amorphous InGaZnO4, In atom (bonded to 6 O; 3.46 Å from the defect) at interstitial H (charge -1; as H on metal; nearest metals Zn at 1.6 Å, In at 2.1 Å, Zn at 2.8 Å, In at 3.0 Å and Ga at 3.3 Å) by r²SCAN (remark: not checked against measurements; a learned potential made the glass; usually not the lowest form at this charge; without the cell's charged background, about 0.2 eV higher per unit of positive charge; with the core hole its sign may differ) => initial-state ΔBE(In 1s) vs. the In mean in the defect-free film 0.08 eV, initial-state In 1s core-level shift (CLS) from the same atom's binding energy in the pristine structure -0.02 eV